DFT results

[r²SCAN+rVV10] Sr3Pt4Sb4 in Immm: volume per atom = 25 Å³/atom